Q: What does r2SCAN on r2SCAN+rVV10 geometries give for an unsupported (001) nanosheet comprising 6 cationic layers of t-ZrO₂ (P42/nmc) (2 adsorbed NH₃ per face per 26 Å² surface unit cell, indices based on a 3.6 × 3.6 × 5.2 Å unit cell) (remark: not checked against measurements; the bare film is only metastable; it may have no barrier to the lower form; only metastable)?
A: The energy change from the bare film (per NH3 taken up, negative if favorable) is -0.794 eV.

Q: What does r2SCAN on r2SCAN+rVV10 geometries give for a free-standing (001) film of 6 cation layers cut from tetragonal (P42/nmc) Hf0.5Zr0.5O2 (indexed on a 3.6 × 3.6 × 5.2 Å cell, Hf and Zr in alternate planes, with 2 × (O replaced by 2 F) on each face per 26 Å² cell) (remark: not checked against measurements; the bare film is only metastable; it may have no barrier to the lower form; only metastable)?
A: The energy change from the bare film (per O replaced by 2 F, taking up HF and giving off H2O, negative if favorable) is -1.954 eV.